First-principles data

| crystal | space group | system | functional | remark | substitution energy E_sub [eV] |
|---|---|---|---|---|---|
| Cu2GeS3 | #44 | Pb atom occupying a Ge lattice site (Pb(Ge)), substitution level 1/5 | DFT-PBEsol | - | 0.77 |
| B2 VRu | Pm-3m | Mo substituting for V, 1 in 16 | PET-OMat-S (machine-learned potential) | - | 0.78 |
| PbO2 | Pnma | Si substituting for O (4-fold site), 1 in 16 | DFT-HSE06 | - | -5.10 |
| Ti3V2CrC6 | C2/m | Hf substituting for Ti (site 1 of 2), 1 in 6 | DFT-r2SCAN | doubtful: it includes the strain energy of another functional's geometry | -0.26 |
| Al3As4In3Sb2 | #8 | Sn atom occupying an In lattice site (Sn(In)) (next to 2 As and 2 Sb), substitution level 1/9 | DFT-HSE06 | doubtful: it includes the strain energy of another functional's geometry | 1.25 |
| PdTlY | #157 | In atom occupying a Tl lattice site (In(Tl)), substitution level 1/9 | MACE-MPA-0 (machine-learned potential) | - | -0.50 |
| wolframite-type MoNiO4 | - | Ir atom occupying a Ni lattice site (Ir(Ni)), substitution level 1/4 | DFT-HSE06 | not the ground state; doubtful: it includes the strain energy of another functional's geometry | 3.11 |
| Ba3O9TaZr2 | #164 | N atom occupying an O lattice site (N(O)) (next to 2 Zr), substitution level 1/18 | DFT-r2SCAN | - | 2.82 |
| B1 CZr | - | Sb atom occupying a Zr lattice site (Sb(Zr)), substitution level 1/16 | optB88-vdW | doubtful: it includes the strain energy of another functional's geometry | 6.62 |
| 4H-CSi | - | S atom occupying a C lattice site (S(C)) (site 1 of 2), substitution level 1/16 | DFT-PBEsol | - | 2.40 |
| 1T-SnSe2 | P-3m1 | Zn substituting for Sn, 1 in 9 | PET-OMat-S (machine-learned potential) | doubtful: it includes the strain energy of another functional's geometry | 1.36 |
| H4O4P2Zn | #51 | S atom occupying an O lattice site (S(O)) (2-fold site), substitution level 1/16 | SevenNet-0+D3(BJ) (machine-learned potential) | - | 2.70 |
| VAl12 | Im-3 | Ge substituting for Al, 1 in 24 | r²SCAN-L | doubtful: it includes the strain energy of another functional's geometry | 0.21 |
| Ag2HgGeSe3Te | Cm | Cu substituting for Ag, 1 in 8 | PBEsol+D3(BJ) | doubtful: it includes the strain energy of another functional's geometry | -0.19 |
| Sc3Bi2Se | C2/m | Pb substituting for Bi (site 2 of 3), 1 in 12 | r²SCAN+SOC | doubtful: it includes the strain energy of another functional's geometry | 0.27 |
| Ti2IrRhNi2Al2 | P-4m2 | Hf substituting for Ti, 1 in 8 | DFT-PBEsol | - | 0.08 |
| LaMgNi2P2 | #164 | Zn atom occupying a Mg lattice site (Zn(Mg)), substitution level 1/4 | DFT (LDA) | doubtful: it includes the strain energy of another functional's geometry | 0.74 |
| TiMoCN | P63mc | S substituting for N, 1 in 8 | DFT-HSE06 | doubtful: it includes the strain energy of another functional's geometry | 0.69 |
| Cu2HgSnTe4 | I-42m | Sc substituting for Sn, 1 in 4 | DFT-PBEsol | - | -1.54 |
| As2In6PSb3 | #156 | C atom occupying a P lattice site (C(P)), substitution level 1/4 | r²SCAN+rVV10 | - | 3.41 |
| GaMo6Si | #200 | W atom occupying a Mo lattice site (W(Mo)), substitution level 1/24 | DFT-PBEsol | - | 0.31 |
| rhombohedral Sb2Te3 | #166 | B atom occupying a Sb lattice site (B(Sb)), substitution level 1/14 | rVV10 | - | 2.02 |
| Co2HfSi2 | I4/mmm | Nb substituting for Si, 1 in 10 | SG4 | - | 3.97 |
| ζ′-Au5Sn | - | Cu atom occupying an Au lattice site (Cu(Au)) (next to 10 Au and 2 Sn), substitution level 1/20 | PET-OMAD-S (machine-learned potential) | - | 0.08 |